crystal; space group; case; theory; remark; result
hexagonal ScPdGe; No. 189; single copper impurity atom; r2SCAN meta-GGA; it replaces Pd; "dissolution energy at saturation 0.07 eV; solute relaxation volume -2.6 Å³ per solute atom"
monoclinic CaAcAgTe3; No. 11; Mg atom occupying an Ac lattice site, at the chemical potential limit most favorable to the defect; r2SCAN+rVV10 with HSE06 band edges; -; formation energy for E_F in the middle of the band gap 0.98 eV
monoclinic rubidium tetraiodozincate(011) surface; No. 11; outermost layer Rb, subsurface I; r2SCAN+rVV10; -; theoretical forbidden gap width at the crystal surface 3.59 eV
monoclinic La2AgSn2(20-1) surface; No. 12; outermost layer La, subsurface Sn, La and Sn; r2SCAN meta-GGA; -; outward relaxation of surface La atoms relative to the slab center -0.24 Å
alpha-quartz SiO2; P3221; Al on Si's site next to F on O's site; HSE06 hybrid DFT; -; "net spin moment at charge +1 1 Bohr magnetons; net spin moment at charge 0 0 Bohr magnetons; net spin moment at charge -2 0 Bohr magnetons"
tetragonal BaCaRh2Ge2; No. 99; -; r2SCAN+rVV10; -; "minimum Rh–Ge interatomic distance 2.46 Å; minimum Ca–Rh interatomic distance 3.07 Å; minimum Ba–Ge interatomic distance 3.34 Å"
monoclinic Ca2ZrSi4O12(010) surface; No. 11; outermost layer half a layer of CaZr, subsurface 2 O, from the bulk band edges; r2SCAN meta-GGA; -; E_vac − E_CBM 0.5 eV
4H-silicon carbide; -; complex of a N interstitial and a N interstitial; r2SCAN meta-GGA; the host may rearrange around N_i–N_i(+2); metastable E(+2/+1) - E_VBM 1.55 eV